{"compound": "the second transition state in the aqueous cleavage of the Ge-Si bond of GeH2(SiH3)-SiH3 (a cluster model of SiGe) by water (helped by NH3)", "system": "3 further explicit waters, etchant at 1 mol/L, direct path with no adduct; at this point: H transfer", "method": "ωB97M-V/SMD//B3LYP-D4", "charge of the central Ge in Knizia's intrinsic atomic orbital scheme [e]": 0.63, "IAO charge on the leaving Si [e]": 0.03}
{"compound": "clean Ru(0001)", "system": "reaction Ta(NMe2)5 → C10H29N5Ta* + H* (by C-H scission; Ta(NMe2)5 = pentakis(dimethylamido)tantalum) at a full inhibitor layer of (dimethylamino)trimethylsilane (bound by SiMe3(NMe2) → SiC5H14N* + ½ H2; 1.9 per nm²), less one molecule per cell,, 1.57 nm² cell", "method": "rev-vdW-DF2//r2SCAN+rVV10", "remark": "not checked against measurements", "ΔE‡ relative to the separated reactants [eV]": -0.33, "transition-state energy relative to the adsorbed state [eV]": 0.84, "transition-state destabilization by the inhibitor (positive if raised), inhibited minus uninhibited surface at their respective best sites [eV]": 1.13, "reaction energy with the products still adsorbed, referenced to the separated reactants [eV]": -1.34}
{"compound": "one In atom on free-standing monolayer 1H-MoS2 with a 21.8° tilt boundary of pentagons and heptagons, with S-S bonds", "method": "rev-vdW-DF2 on r2SCAN+rVV10 geometries", "remark": "not checked against measurements", "energy barrier for passing through the monolayer from the landing site [eV]": 2.23}
{"compound": "the gas-phase reaction Rh(acac)(C4H6) → Rh(C4H6) + acac", "system": "C4H6: butadiene, acac: acetylacetonato", "method": "CCSD(T)//PBE0-D3(BJ)", "remark": "not checked against measurements", "bond-breaking enthalpy at 298 K [kJ/mol]": 445.1}
{"compound": "polar orthorhombic (Pca21) ZrO₂ with Zn on 3.12% of the cation sites and Mo on 3.12% of the cation sites", "system": "stress-free, one quasi-random Zr30ZnMoO64 cell, single domain, axis 1 the long one and 3 along the polarization as counted from fluorite", "method": "r2SCAN+rVV10", "piezoelectric tensor component e33 at fixed internal coordinates [C/m²]": 0.66, "internal-strain contribution to the piezoelectric constant e33 [C/m²]": -2.59, "clamped-ion elastic modulus C33 [GPa]": 423}
{"compound": "dissociative (e,2e) reaction of gas-phase WCl₅(SH) leading to atomic Cl and rearranged WCl₄(SH)⁺", "method": "PBE0-D3(BJ)//ωB97X-D3(BJ)", "remark": "not checked against measurements", "reaction threshold energy from thermochemistry at 0 K [eV]": 9.98}
{"compound": "free pair of neutral cobalt and arsenic atoms", "system": "lowest electronic state found, relative to the separate atoms", "method": "scalar-relativistic CCSD(T)", "remark": "not checked against measurements", "potential energy of interaction with the atoms 1.4 Å apart [eV]": 12.50, "potential energy of interaction with the atoms 1.5 Å apart [eV]": 6.841, "potential energy of interaction with the atoms 1.6 Å apart [eV]": 3.342, "potential energy of interaction with the atoms 1.8 Å apart [eV]": 0.058, "potential energy of interaction with the atoms 2 Å apart [eV]": -1.219}
{"compound": "TaC", "space_group": "No. 225", "system": "interstitial boron diffusion", "method": "RPBE + harmonic transition-state theory on rescaled r2SCAN geometries and vibrations", "remark": "not checked against measurements; most of the impurity would be trapped at vacancies, so a measured diffusivity would be lower", "log₁₀ D (D in m²/s) at 100 °C": -24.7, "log₁₀ D (D in m²/s) at 400 °C": -16.7, "log₁₀ D (D in m²/s) at 800 °C": -13.1, "activation energy for diffusion from the Arrhenius slope at 400 °C [eV]": 1.32, "base-10 logarithm of the Arrhenius prefactor for diffusion in m²/s at 400 °C": -6.9}
{"compound": "wurtzite AlN", "system": "calcium substituting for aluminum (Ca_Al), charge -1", "method": "r2SCAN + T-matrix", "remark": "not checked against measurements; the defect's scattering is probably a little low; a weak resonance can come from the cell's size", "frequency of resonant phonon scattering [THz]": 4.6}
{"compound": "clean Ru(0001) vs. methylated amorphous SiO₂ as a proxy for SiOCH, with Si-CH₃ and OH densities of 2.8 and 1.4 nm⁻²", "system": "initial uptake of RuO4 after the inhibitor acetylacetone (enol) (100 Pa; a full layer wherever it stays), precursor at 10 Pa", "method": "transition-state theory on rev-vdW-DF2//r2SCAN+rVV10 (no better than guessing on published processes)", "remark": "this method missed its lab check on sticking probabilities; first steps on ideal surfaces, not a film's selectivity; one patch of a glass that a learned potential made; the slab may have a lower form; this approach missed its lab check on selectivity; uptake on Ru(0001) may be too high; uptake on SiOCH may be too low", "log10 of the ratio of the uptake rate on Ru(0001) to that on SiOCH at 150 °C": 13.8, "log10 of the ratio of the uptake rate on Ru(0001) to that on SiOCH at 250 °C": 11.9, "log10 of the ratio of the uptake rate on Ru(0001) to that on SiOCH at 350 °C": 10.6}
{"compound": "N on O's site in amorphous In-Ga-Zn oxide (In:Ga:Zn = 1:2:1)", "system": "at an O site originally bonded to Ga at 1.85 Å, Zn at 1.94 Å, In at 2.27 Å", "method": "HISS", "remark": "a learned potential made the glass; not checked against measurements, and a related check on crystals missed; one site in one model", "ΔE_rxn of O vacancy filling (½N₂ reference, charge 0 → -1, E_F = E_C, negative when favored) [eV]": -0.07, "ΔE_rxn of O vacancy filling (½N₂ reference, charge +2 → -1, E_F = E_C, negative when favored) [eV]": -1.85}
{"compound": "rs-MgO (16-f.u. supercell, 4 Mg replaced with Be)", "system": "one quasi-random cell, (111) film at +2% biaxial strain, space group P1, pseudocubic axes a ≤ b ≤ c", "method": "GGA-PBEsol", "remark": "not checked against measurements; for one orientation of the dopants; includes local shifts around the defects", "mean polar off-centring of magnesium along the a axis [angstrom]": 0.051, "average b-axis polar displacement of magnesium atoms [angstrom]": 0.058, "average Mg polar off-centering along c [angstrom]": 0.077, "P_ion (formal charges) [μC cm⁻²]": 53.3}
{"compound": "low-density non-crystalline InGaZnO₄ (mass density 5.53 g/cm³)", "system": "Ga atom (bonded to 4 O; 3.98 Å from the defect) at an O vacancy holding one H (charge -1; as H on metal; the missing O was bonded to 1 Ga and 3 Zn; nearest metals Zn at 2.0 Å, Ga at 2.2 Å, Zn at 2.5 Å, Zn at 2.5 Å and Zn at 2.7 Å)", "method": "r²SCAN", "remark": "such values missed their lab check; a learned potential made the glass; it may ionize in a larger cell; metals trap two of the electrons, and in HSE06 such forms are almost never as stable as charge +1", "C_Q(⁷¹Ga) [MHz]": 24.4, "quadrupole asymmetry parameter η": 0.42}
{"compound": "a-SiO₂ (4.1 OH/nm²)", "system": "reaction O-H* + Hf(MeCp)2Me2 → O-Hf(MeCp)2Me* + CH4 (Hf(MeCp)2Me2 = dimethylbis(methylcyclopentadienyl)hafnium) at a full inhibitor layer of bis(dimethylamino)dimethylsilane (bound by SiMe2(NMe2)2 + H* → SiC4H12N* + C2H7N; 2.1 per nm²), less one molecule per cell,, 1.45 nm² cell", "method": "rev-vdW-DF2//r2SCAN+rVV10", "remark": "not checked against measurements; one patch of a glass that a learned potential made; the reference layer relaxed to a lower form; the slab has a lower form", "ΔE‡ relative to the separated reactants [eV]": 0.10, "transition-state energy relative to the adsorbed state [eV]": 0.90, "transition-state destabilization by the inhibitor (positive if raised), inhibited minus uninhibited surface at their respective best sites [eV]": 0.55, "reaction energy with the products still adsorbed, referenced to the separated reactants [eV]": -1.83, "reaction energy from the separated reactants to the separated products [eV]": -1.95}
{"compound": "hydroxylated (1̄11) face of monoclinic-phase HfO₂ bearing 2.3 terminal and 2.3 bridging OH groups per square nanometer", "system": "C atom (in C2H6HfN; bonded to 3 H and N; one of 2 alike) of the adsorbed product of the step O-H* + (O)2Hf(NMe2)2* → (O)3Hf(NMe2)* + HNMe2 (earlier: Hf(NMe2)4 binds at O-H and loses NMe2 as HNMe2, then the grafted group loses NMe2 as HNMe2 to another O-H), coverage 0.76 per nm²", "method": "r2SCAN on r2SCAN+rVV10 geometries", "remark": "the product may have lower forms", "ground-state QTAIM charge of C [e]": 0.42, "Bader charge on C in the core-hole state, including the charge of the hole [e]": -0.73, "ΔN_Bader of the adsorbate (core-hole state minus ground state, overestimates charge transfer)": 0.16, "difference between the highest and lowest initial-state C 1s shifts of like atoms [eV]": 0.21}
{"compound": "pristine NiSi(010) in the Pnma setting with b as the smallest lattice parameter", "system": "N atom (bonded to 2 C and Si, and to Si of the surface) of intact adsorbed SiMe3(NMe2), coverage 0.89 per nm²", "method": "RPBE ΔSCF on r2SCAN+rVV10 geometries", "remark": "not checked against measurements; the thin slab distorts; the surface is metastable, as it has a lower form", "N 1s binding energy plus the adsorbate-free surface's work function, minus the 1s binding energy of N bonded to 2 C and one Si in gas-phase Me3SiNMe2 [eV]": 1.12}
{"compound": "the gas-phase dissociation C2F5 → CF3CF + F", "system": "parent molecule: pentafluoroethyl radical", "method": "B2GP-PLYP-D3(BJ)//ωB97X-D3(BJ)", "remark": "not checked against measurements", "dissociation energy at 0 K [eV]": 4.82}
{"compound": "oxidative addition Mo(C₆H₆)(CO)₂(g) + NH₃(g) → MoH(C₆H₆)(NH₂)(CO)₂(g)", "method": "ωB97M-V//ωB97X-D3(BJ)", "Eckart transmission coefficient for the highest-energy transition state at 100 °C": 1.9, "Eckart transmission coefficient for the highest-energy transition state at 200 °C": 1.5, "Eckart transmission coefficient for the highest-energy transition state at 300 °C": 1.3, "Eckart transmission coefficient for the highest-energy transition state at 400 °C": 1.2}
{"compound": "substitutional Al on Ru sites at the Σ27 (1 4̄ 1)/(1̄1 4̄ 5) asymmetric grain boundary (35.4°) of CsCl-type RuAl", "system": "lowest arrangement found, 7.06 antisite atoms per nm²", "method": "LAK + Landauer transport", "remark": "the same calculation in r2SCAN missed its lab check on pure metals' clean boundaries; a lower structure may exist; may depend on the cell's size", "specific resistance [fΩ m²]": 3.03, "mean electron reflection probability for incidence from the (1 4̄ 1) grain [%]": 79.7, "mean electron reflection probability for incidence from the (1̄1 4̄ 5) grain [%]": 80.4, "Landauer conductance per unit area [×10¹⁵ S/m²]": 0.2640}
{"compound": "wurtzite ZnO:Na (4.17% of cation sites) with compensating O vacancies (2.08% of O sites)", "system": "stress-free, one quasi-random Zn46Na2O47 cell", "method": "HSE", "remark": "the same calculation in r2SCAN+rVV10 missed its lab check", "optical dielectric constant normal to the c-axis": 3.66, "optical dielectric constant along the c-axis": 3.70}
{"compound": "interstitial O in a stack of monoclinic HfO2(010) between Mo(110) electrodes with 5.6 more O per nm²", "system": "6.4 Å from the electrode's outer plane at interface 1, in the monoclinic HfO2, 9.4×10¹³ per cm²", "method": "LAK", "remark": "one site in one model; the defect moves or rebonds away from this site", "q at E_F of the electrode [e]": -2, "Bader electrons gained by the electrode from the defect": -0.83, "Bader effective charge of the O atom (negative = electrons gained) [e]": -1.36}
{"compound": "a-SiC:H (42 at.% H, Si₄₀C₄₄H₆₀)", "system": "one N2 molecule", "method": "transition-state theory on r2SCAN+rVV10", "remark": "not checked against measurements; the glass is a bond-switching model; uncertain by an order of magnitude or more; a real film may be far more permeable; in some cells the top is approximate, as no saddle converged", "5-cell median of log₁₀ permeability at 25 °C in the dilute limit, with permeability in mol·m/(m²·s·Pa)": -49.6, "5-cell median of log₁₀ permeability at 200 °C in the dilute limit, with permeability in mol·m/(m²·s·Pa)": -37.0, "5-cell median of log₁₀ permeability at 400 °C in the dilute limit, with permeability in mol·m/(m²·s·Pa)": -30.5}
{"compound": "bixbyite In2O3", "space_group": "Ia-3", "system": "Mg on In's site, C2-symmetric In site, charge +1, no free-carrier scattering, 1e20 defects/cm³", "method": "HSE06 (partly with r2SCAN force constants) + T-matrix and Boltzmann transport", "remark": "the same calculation in r2SCAN missed its lab check on dopants that give free carriers; the defect's scattering is probably a little low", "defect contribution to the mean phonon scattering rate at 0.5 THz [ns⁻¹]": 0.045, "defect contribution to the mean phonon scattering rate at 1 THz [ns⁻¹]": 0.71, "defect contribution to the mean phonon scattering rate at 1.5 THz [ns⁻¹]": 3.6, "defect contribution to the mean phonon scattering rate at 2 THz [ns⁻¹]": 13, "defect contribution to the mean phonon scattering rate at 3 THz [ns⁻¹]": 70, "defect contribution to the mean phonon scattering rate at 4 THz [ns⁻¹]": 85}
{"compound": "H-covered 4H-SiC(0001)", "system": "reaction SiH3(g) + H* → SiH4(g) (abstraction by a radical) at a surface Si atom, 0.98 nm² cell", "method": "r2SCAN+rVV10", "remark": "not checked against measurements", "pre-reaction adsorption energy, negative when bound [eV]": -0.14, "reaction energy from separated reactants to separated products [eV]": -0.08, "product-complex energy relative to the separated reactants (products adsorbed, not yet desorbed) [eV]": -0.19, "product desorption energy [eV]": 0.11}